Relaxed structures from a DFT study of the aqueous equilibrium [Ge(OH)5]⁻ + C2H4O3 ⇌ [Ge(C2H2O3)(OH)3]⁻ + 2 H2O; ligand, in any protonation state: glycolate

They can include metastable forms and fragments. Learned potentials proposed many of the starting structures.

A dissolved species (2 C, 1 Ge, 5 H and 6 O atoms, charge -1, singlet), relaxed in B3LYP-D4 in a continuum of water:
14
pbc="F F F"
Ge -0.782 0.126 0.564
O -0.356 -0.483 -1.103
C 0.991 -0.387 -1.508
C 1.838 0.308 -0.448
O 3.043 0.517 -0.621
O 1.183 0.641 0.613
H 1.075 0.189 -2.446
H 1.421 -1.388 -1.686
O -2.564 -0.285 0.384
O -0.399 -0.927 1.984
O -1.182 1.85 0.908
H -2.681 -1.18 0.033
H -1.215 -1.346 2.301
H -0.37 2.365 1.025

A dissolved species (2 C, 1 Ge, 7 H and 7 O atoms, charge -1, singlet), relaxed in B3LYP-D4 in a continuum of water:
17
pbc="F F F"
Ge -0.096 1.797 0.724
O 0.504 -3.569 -0.91
C -0.077 -2.33 -1.271
C 0.23 -1.24 -0.253
O -0.258 -0.09 -0.495
O 0.93 -1.54 0.741
H 0.299 -1.996 -2.254
H -1.175 -2.424 -1.35
O 0.611 2.415 -0.811
O 0.924 0.901 1.878
O -1.885 1.605 0.778
O -0.003 3.354 1.662
H 0.973 -3.413 -0.069
H 0.631 1.701 -1.468
H 1.023 -0.041 1.587
H -2.139 0.805 0.29
H -0.491 4.066 1.221

A dissolved species (2 C, 1 Ge, 5 H and 6 O atoms, charge -1, singlet), relaxed in B3LYP-D4 in a continuum of water:
14
pbc="F F F"
Ge 0.17 0.9 0.314
O -0.068 -0.781 0.983
C -0.22 -1.833 0.057
C -0.085 -1.333 -1.375
O 0.127 -0.063 -1.472
O -0.176 -2.102 -2.339
H 0.547 -2.611 0.223
H -1.211 -2.309 0.161
O 1.794 1.489 -0.207
O -1.271 1.851 -0.217
O 0.285 1.675 1.977
H -1.558 1.564 -1.098
H -0.5 1.486 2.513
H 2.165 2.066 0.479

A dissolved species (2 C, 1 Ge, 5 H and 6 O atoms, charge -1, singlet), relaxed in B3LYP-D4 in a continuum of water:
14
pbc="F F F"
Ge -0.638 0.205 0.575
O -0.267 -0.613 -1.015
C 1.058 -0.523 -1.488
C 1.91 0.343 -0.57
O 3.098 0.573 -0.815
O 1.277 0.796 0.461
H 1.081 -0.08 -2.499
H 1.525 -1.522 -1.545
O -2.414 -0.303 0.535
O -0.159 -0.637 2.103
O -1.029 1.962 0.711
H -2.509 -1.23 0.271
H -0.943 -1.047 2.503
H -1.991 2.076 0.771

A dissolved species with 12 outer waters (2 C, 1 Ge, 29 H and 18 O atoms, charge -1, singlet), relaxed in B3LYP-D4 in a continuum of water:
50
pbc="F F F"
Ge -0.315 -0.153 0.014
O -0.277 -0.457 -1.792
C 0.98 -0.523 -2.43
C 2.094 -0.324 -1.418
O 3.291 -0.272 -1.757
O 1.696 -0.21 -0.209
H 1.064 0.258 -3.205
H 1.123 -1.504 -2.914
O -2.145 -0.068 0.065
O -0.04 -1.506 1.177
O -0.133 1.508 0.693
H -2.58 -0.792 -0.445
H -0.871 -1.867 1.585
H 0.795 1.683 1.003
O 3.986 -0.554 -4.422
H 3.752 -0.46 -3.469
H 4.946 -0.684 -4.427
O 1.617 -3.486 0.19
H 1.007 -2.802 0.553
H 1.187 -4.33 0.392
O 1.286 -0.35 3.316
H 1.738 -0.979 3.897
H 0.885 -0.884 2.589
O 4.488 1.197 0.329
H 4.919 1.964 -0.079
H 4.146 0.666 -0.427
O -0.83 3.53 -1.031
H -0.544 2.842 -0.38
H -0.909 4.346 -0.516
O -2.225 -2.522 2.459
H -2.647 -1.647 2.655
H -1.943 -2.868 3.319
O -3.431 -1.864 -1.615
H -4.392 -1.852 -1.494
H -3.251 -1.215 -2.337
O -3.182 0.03 2.593
H -2.9 0.053 1.645
H -2.455 0.519 3.042
O -2.502 0.128 -3.313
H -1.65 -0.075 -2.86
H -2.838 0.892 -2.791
O -3.193 2.052 -1.369
H -2.874 1.327 -0.78
H -2.451 2.697 -1.337
O 2.284 1.902 1.937
H 3.055 1.658 1.376
H 2.1 1.107 2.482
O -0.913 1.453 3.414
H -0.201 0.817 3.634
H -0.75 1.619 2.46
